Calculated properties

r²SCAN with semicore states predicts that an In atom (bonded to 5 O at 2.02 to 2.49 Å) in amorphous-phase In2O3 (sample 1, generated by quenching, no defect introduced) (remark: such values missed their lab check, which had only other elements; a learned potential made the glass) has a quadrupole coupling C_Q of ¹¹⁵In of -247 MHz.